Computed values

crystal; symmetry; functional; dimensionless figure of merit at 600 K, optimised over electron concentration, with the phonon thermal conductivity scaled from 300 K
Sr3LaBi3; Cc, no. 9; derived from AMSET without the carriers' screening of phonons (r²SCAN's bands fitted to HSE06's, with spin-orbit coupling), and from the phonons' Boltzmann equation (r²SCAN+rVV10); 0.63
MgHgSn2P4; I-4; derived from AMSET without the carriers' screening of phonons (r²SCAN's bands fitted to HSE06's, with spin-orbit coupling), and from the phonons' Boltzmann equation (r²SCAN+rVV10); 0.21